First-principles data

PBEsol run on In3NPAs in Imm2, No. 44 finished: formation enthalpy = 0.00 eV atom⁻¹
LDA run on SnSi4C5 in Imm2, No. 44 finished: calculated minimum direct band gap = 0.997 eV
PBE run on Ni3Cu3Sn2 in Amm2, No. 38 finished: d_max from Sn to its first coordination shell = 2.758 Å
r2SCAN run on lead(II) titanate in R3m, No. 160, lattice parameters set to BaTiO3 values finished: calculated band gap = 2.80 eV
PBEsol run on MgCo6Ge6 in P6/mmm, No. 191, +1.5% (0001) biaxial strain finished: N(E) within ~0.4 eV of EF = 0.564 states/eV per atom, total energy per atom referenced to zero strain = 6.035 meV atom⁻¹, half-trace of the in-plane stress tensor (compression negative) = 5.120 GPa
PBEsol+D3(BJ) run on SnSi2O6 in C2, No. 5 finished: mh* (harmonic average over directions) = 2.829 mₑ
B3PW91 run on Ge5Si3 in R3m, No. 160, +1.5% uniaxial strain parallel to [0001] finished: calculated minimum direct band gap = 1.837 eV
PBEsol run on lithium calcium aluminium fluoride in P-31c, No. 163, -0.75% (0001) biaxial strain finished: total energy per atom referenced to zero strain = 0.726 meV atom⁻¹, half-trace of the in-plane stress tensor (compression negative) = -0.859 GPa
PET-MAD-S 1.6 (machine-learned potential) run on Tl4Ga4Se6TeS in Amm2, No. 38 finished: formation enthalpy = -0.67 eV atom⁻¹
rev-vdW-DF2 run on HfMoSe3Te in P3m1 finished: atomic volume = 23.4 Å³/atom
PBEsol run on CrSiO4 in Cmmm, No. 65 finished: ρ_calc = 4.619 g/cm³, mean NN distance = 1.808 Å, a = 6.110 Å, unit cell dimension b = 6.137 Å, lattice constant c = 2.763 Å, average Si-site bond length (6 nearest neighbors) = 1.795 Å
PBEsol run on SmCrGe3 in P63/mmc finished: calculated band gap = 0.00 eV